compound  space group  method  average distance from the Hf site to its 6 nearest neighbors [Å]
HfTiI8  C2  PBE+D3(BJ)  2.843
HfPtSe4  C2/m  r2SCAN+rVV10  2.660
Hf5S3Se7  Cm  PBE+D3(BJ)  2.632
HfSi3O8  P2/m  PBE  2.053
W2Hf2S7Se  Pm  r2SCAN+D3(BJ)  2.543
HfSe4Ta  P2/m, No. 10  rev-vdW-DF2  2.660
C5Hf6N  C2/m, No. 12  LDA  2.279
HfS2Se2Sn  P2/m, No. 10  PBE+D3(BJ)  2.635
HfO4Sn  P21/c, No. 14  PBE  2.096
VHfS4  P2/m  PBE+D3(BJ)  2.508